DFT results

Crystal, Functional, Remark, Schottky barrier height for electrons [eV], Schottky barrier height for holes [eV], experimental value
Im-3m Mo(110) on P3221 SiO2(10-10), r2SCAN+rVV10 with HSE06 band edges, this method failed a lab check: a barrier's change between two metals on one substrate, 3.46, 4.41, "Mo on SiO2 (amorphous): Schottky barrier for electrons = 3.4 eV (film, 300 K, photoelectric threshold, metal into oxide, internal photoemission)"
Ti on BAs(001), r2SCAN with HSE06 band edges, this method failed a lab check: a barrier's change between two contacts on one III–V crystal; this method failed a lab check: a barrier's change between two nitrides or other such compounds on Si or Ge, 1.15, 0.607, -